Calculated properties

BaCaCuO3 (barium calcium copper oxide) [C2/m, monoclinic]; r²SCAN shifted to the HSE06 gap; Abbe no.: 8.4
C11H10F2O2 [P-1]; r²SCAN+rVV10 shifted to the HSE06 gap; Abbe no.: 9.3